Within HSE, Pb substituting for Sb in RhSbSe in P213 (1 in 16) is found to have a calculated largest Eg near the Fermi energy of 0.992 eV and a calculated highest occupied to lowest unoccupied eigenvalue gap of 0.000 eV.
the TiRu3P2(110) surface in Pmc21 (9.8 Å slab) was studied in r²SCAN, where its work function equals 4.1 eV.
S replacing Se (S(Se)) (site 2 of 2) in LaCu2BiO2Se2 in P4mm (substituted fraction x = 1/8) was studied in HSE, where its calculated largest Eg near the Fermi energy equals 1.089 eV and its calculated highest occupied to lowest unoccupied eigenvalue gap equals 1.089 eV.
Sc2Pd in Fd-3m was studied in PET-OMat-S (machine-learned potential), where its E_form equals -0.6 eV atom⁻¹.
Within r²SCAN, MoPd2 in Cmcm is found to have a volume of 15 Å³ per atom.
Within SOGGA, the CaNbB4(11-20) surface in P6/mmm (6.2 Å slab) is found to have a calculated energy gap of 0.0 eV.
Within HSE06+D3(BJ), As9Se2S4 in P-1 (remark: doubtful: it includes the strain energy of another functional's geometry) is found to have an E_form of 0.0 eV atom⁻¹.
ZrAuGa in F-43m was studied in N12, where its polycrystalline longitudinal sound velocity equals 4.397 km/s, its S-wave velocity of the polycrystalline material equals 2.231 km/s and its Debye temperature from elastic constants equals 273.8 K.
Within vdW-DF-cx, the TiPt2(010) surface in Immm (11.3 Å slab) (remark: doubtful: it includes the strain energy of another functional's geometry) is found to have a surface energy of 2.9 J m-2.
Within r²SCAN, Nb2CrFe3 in P63/mmc (remark: doubtful) is found to have a bulk elastic modulus of 157 GPa.
A neutral Se vacancy (V(Se)) (site 4 of 5) in a sheet of TiSn4S5Se5 (30-atom supercell, elemental reference states) was studied in HSE, where its E_f equals 1.3 eV.
Within r²SCAN+D3(BJ), the Fr3IrF6(110) surface in Fm-3m (6.8 Å slab) (remark: doubtful: the cells may differ in a second way, such as a distortion that only some of them made, so their differences needn't come from the stated change) is found to have a calculated minimum direct band gap of 2.210 eV.
Within PBEsol+DMFT, the (11-20) surface of LaNiO3 in R-3c (10.8 Å film) is found to have a largest local d moment surviving at long times in the paramagnet of 0.718 μ_B, a max. d-shell μ_inst of 1.349 μ_B and a quasiparticle mass renormalisation of 3.841.
KRbCdSiS4 in I222 was studied in MGGAC, where its electron band mass equals 0.45 m0.
Ir replacing Co (Ir(Co)) in Rb2RhCo2S4 in Fmmm (substituted fraction x = 1/8) was studied in AM05+U, where its M_tot per cell equals 11.93 μ_B and its maximum atom-resolved spin moment equals 1.442 μ_B.
Within r²SCAN+rVV10, In2GaAlS6 in C2/c is found to have a volume of 22 Å³ per atom.